Simulation summary

| compound | space group | functional | result | observed |
|---|---|---|---|---|
| HgH2 | Cmc21 | rev-vdW-DF2 | volume 17.3 Å3/atom | - |
| K3PO4 | Pmn21 | DFT-PBE | theoretical density 2.27 g cm⁻³; E_hull (compound itself excluded from the hull) 44 meV atom⁻¹; energy of cohesion 4.46 eV atom⁻¹ | K3PO4 (orthorhombic, Pnma): density = 2.56 g/cm³ (given as specific gravity) |
| MoSTa | P4/nmm | r²SCAN+rVV10 | formation energy per atom -0.41 eV atom⁻¹ | - |
| half-Heusler ScPdSb | F-43m | r²SCAN+rVV10 | net spin moment 0.00 Bohr magnetons per atom | - |
| Be₂Sc | P6/mmm | DFT-r2SCAN | volume 13.8 Å3/atom | - |
| As₂RhRuSr | I4̄m2 | DFT-r2SCAN | theoretical density 7.31 g cm⁻³; energy of cohesion 4.72 eV atom⁻¹; N(EF) 0.358 per eV per atom | - |
| P₃V₂W₁₅ | Amm2 | DFT-r2SCAN | volume 15.2 Å3/atom | - |
| F₈MnSb | C2 | r²SCANh | volume 13.1 Å3/atom | - |
| LiMnPO5 | C2 | r²SCAN+U | formation energy per atom -2.23 eV atom⁻¹ | - |
| Cs3RbNi2O6 | Pm | r²SCAN+U | site magnetic moment (max.) 1.86 μ_B; spontaneous magnetization 0.00 T; E(lowest non-FM order) − E(FM) -293 meV per magnetic atom | - |
| emplectite BiCuS₂ | - | HSE06+D3 | net spin moment 0.00 Bohr magnetons per atom | - |
| AuF₄Fe | C2/m | PBE+U | theoretical density 5.00 g cm⁻³ | - |